DFT results

We ran a mean-field microkinetic model on rev-vdW-DF2 (worse than guessing on published processes) on thermal atomic layer deposition of TaSi2 from TaBr5 followed by SiH4 on the Si-terminated TaSi2(10-12) surface (doses: 10 Pa for 2 s then 100 Pa for 10 s, with 5 s purges) (remark: this model missed its lab check; some by-products' volatility is assumed; saturation is unsure, as dense layers rebuild the surface; self-limited growth; the amount may depend on the film's assumed reach) and found that its net Si growth per cycle (400 °C) is 2.3 atoms/nm² and its net Ta growth per cycle (400 °C) is 1.1 atoms/nm².
When Ge on Al's site in alpha-Al2O3 in R-3c (charge -3, Ge relaxed off the site) is calculated with DFT-r2SCAN, the distance from Ge to O (the 3 nearest O among the neighbors of Ge and of its starting site) is 2.07 Å, the stretching force constant between Ge and O (the 3 nearest O among the neighbors of Ge and of its starting site) is 5.9 eV/Å², the distance from Ge to O (the 4th to 6th nearest O among the neighbors of Ge and of its starting site) is 2.75 Å and the stretching force constant between Ge and O (the 4th to 6th nearest O among the neighbors of Ge and of its starting site) is 2.2 eV/Å².
We ran RPBE + dilute-defect thermodynamics with r2SCAN vibrations on the point defect Al(i) in AlOs in Pm-3m, cubic (Al-Al split interstitial at an Al site, axis close to ⟨110⟩) (remark: not checked against measurements; uses lower magnetic states in which it wasn't relaxed) and found that its log10 of the equilibrium concentration per lattice site at 400 °C (stoichiometric crystal) is -37.7, its log10 of the equilibrium concentration per lattice site at 400 °C (0.2 at.% excess Al) is -35.7 and its log10 of the equilibrium concentration per lattice site at 400 °C (0.2 at.% excess Os) is -39.7.
We ran HSE06-D3(BJ) on r2SCAN+rVV10 geometries on one S atom on free-standing monolayer h-BN with a divacancy (saddle-point configuration for penetration) (remark: bonds of the sheet break open; the top is no saddle, but the path's highest minimum) and found that its calculated gap between the filled and empty levels at Γ (in a periodic sheet of 70 atoms) is 3.82 eV.
We ran transition-state theory on ωB97M-V//r2SCAN+rVV10 on 1-hexyne adsorbed on amorphous HfO2 surface with an OH density of 6.7 nm⁻² (in-plane cell area 1.19 nm²) (remark: not checked against measurements; one patch of a glass that a learned potential made) and found that its Arrhenius activation energy of molecular desorption (250 °C) is 0.94 eV, its log10 of the rate constant of molecular desorption in s⁻¹ (150 °C) is 5.9, its log10 of the rate constant of molecular desorption in s⁻¹ (250 °C) is 8.0, its log10 of the rate constant of molecular desorption in s⁻¹ (350 °C) is 9.5 and its log10 of the rate constant of molecular desorption in s⁻¹ (450 °C) is 10.5.
We ran rev-vdW-DF2 on the reaction IrCl(CO)3* → Ir(CO)3* + Cl* on Si-terminated IrSi(011) (axes b < a < c) (remark: it probably has a faster way to split) and found that its Ir-Cl distance in the transition state (breaking bond) is 2.86 Å, its magnitude of the transition state's imaginary frequency (rigid slab) is 35 cm-1, its net Bader charge on the adsorbate in the transition state is -1.38 e and its zero-point correction to the forward barrier is 0.01 eV.
We ran ωB97X-D3(BJ) on the reactant-side complex (gas-phase addition, RuOF4 + NH3 → Ru(NH2)(OH)F4) (singlet state) and found that its entropy at 298 K and 1 bar relative to the separated reactants is -139.9 J/(mol K) and its total Hirshfeld charge on the first reactant's atoms is -0.32 e.
When the reaction [C4H9S]* + Hf(NMe2)4 → NMe2* + [C4H9S]Hf(NMe2)3 (Hf(NMe2)4 = tetrakis(dimethylamido)hafnium) at a full inhibitor layer of butanethiol (bound by BuSH → C4H9S* + ½ H2; 6.1 per nm²) on bare Co(0001) (1.47 nm² cell, gas at 10 Pa) is calculated with transition-state theory on optB88-vdW//r2SCAN+rVV10 (remark: not checked against measurements; a surface atom is drawn up, over an unknown barrier; an inhibitor lifts off the surface, over an unknown barrier; from a constrained structure, not a true saddle; the final products' energy is unknown; with estimated vibrations), the log10 of the net rate per site in s⁻¹, ignoring competing reactions (150 °C) is -50.9, the log10 of the net rate per site in s⁻¹, ignoring competing reactions (250 °C) is -42.2 and the log10 of the net rate per site in s⁻¹, ignoring competing reactions (350 °C) is -36.3.
When the etch reaction MgCl2(s) + 2 CO(g) → MgCl2(CO)2(g) of bulk MgCl2 in R-3m is calculated with r2SCAN+rVV10, the overall reaction energy per atom removed is 1.77 eV.
When octafluorocyclobutane adsorbed on bare Ir(111) (molecularly adsorbed at 0.98 per nm²) is calculated with r2SCAN+rVV10, the deformation energy of the surface is 0.00 eV, the deformation energy of the adsorbate is 0.01 eV, the interaction energy of the deformed adsorbate and surface is -0.47 eV and the nonlocal dispersion term of the adsorption energy is -0.39 eV.
We ran r2SCAN-D4/SMD//B3LYP-D4 on the reaction of aqueous HF2⁻ with the arsenic-doped oxide model cluster Si(OH)3-OAs(OH)2 that breaks the Si–O bond (associative pathway, 3 additional explicit waters, etchant concentration 1 mol/L) (remark: this method missed its lab check) and found that its Gibbs energy barrier at 25 °C (largest rise from the reactants or any minimum reached first) is 39.9 kJ/mol and its log10 of the Eyring rate per bond in s⁻¹ (25 °C, 1 mol/L of etchant) is 5.8.
When the elementary step Si2H6_ad → 2 SiH3_ad on Ru(0001) with an O precoverage of 5.9 × 10¹⁴ atoms/cm² (slab cell with a surface area of 1.02 nm²) is calculated with RPBE//rev-vdW-DF2 (remark: an adsorbate has partly split; it may split as it lands), the activation barrier from the adsorbed reactant is 0.53 eV.
We ran ωB97M-V//ωB97X-D3(BJ) on the gas-phase ion-pair formation e⁻ + Hf(NEt2) → Hf⁺ + NEt2⁻ + e⁻ (remark: not checked against measurements; spin-contaminated; an atom's spin-orbit lowering may be too small) and found that its thermochemical threshold energy at 0 K is 9.62 eV.
We ran r2SCAN with half a core hole on an O atom (neighbours Ga at 1.87 Å (which has 4 O), Ga at 1.92 Å (3 O), In at 2.09 Å (5 O); 2.3 Å from the defect) at an O vacancy (charge 0; the missing O was bonded to 1 In, 1 Ga and 1 Zn; nearest metals Ga at 1.4 Å, Zn at 1.6 Å, In at 2.4 Å, Ga at 3.1 Å and In at 3.4 Å) in amorphous In-Ga-Zn oxide (In:Ga:Zn = 1:3:2) (1 eV broadening, energy scale calibrated to ZnO's measured peak) (remark: not checked against measurements; a learned potential made the glass) and found that its peak cross-section of the O K-edge absorption (1st of 3 peaks) is 1.03 Mb, its peak cross-section of the O K-edge absorption (2nd of 3 peaks) is 0.95 Mb and its peak cross-section of the O K-edge absorption (3rd of 3 peaks) is 0.50 Mb.
When the point defect Mo(La) in hexagonal La2O3 is calculated with DFT-HSE06, the emission width at 300 K (electron capture at charge +3) is 0.74 eV.
When the reaction Rh(acac)(cod)* → Rh(cod)* + acac* on Rh(111) precovered with 0.6 acac per nm² (1.57 nm² cell, acac: acetylacetonate, cod: 1,5-cyclooctadiene) is calculated with optB88-vdW//rev-vdW-DF2 (remark: the same calculation in rev-vdW-DF2 missed its lab check on clean surfaces' barriers; DFT didn't follow the whole path), the activation barrier from the adsorbed reactant is 0.34 eV and the energy of the transition state relative to the gas-phase reactant is -2.41 eV.